Simulation summary

| Compound | Symmetry | Method | Ba-site bond length averaged over the 8 nearest neighbours [Å] |
|---|---|---|---|
| SrBaO4 | #12 | r2SCAN | 2.744 |